First-principles data

We ran LDA on AlB2-type B2Pu (under uniaxial strain of +2% in the [0001] direction) (remark: not the ground state) and found that its net magnetic moment μ is 1.14 μB per atom.
We ran PBEsol on BCo6Ga2 (P-62m, hexagonal) (magnetic ordering: ferromagnetic) and found that its net magnetic moment μ is 0.69 μB per atom.
We ran LDA on BaCuTiH6 (F-43m) (remark: doubtful: the cells may differ in a second way, such as a distortion that only some of them made, so their differences needn't come from the stated change) and found that its net magnetic moment μ is 0.12 μB per atom.
When BaNiO2 (P3121, trigonal) (magnetic configuration: parallel) is calculated with mBEEF, the net magnetic moment μ is 0.50 μB per atom.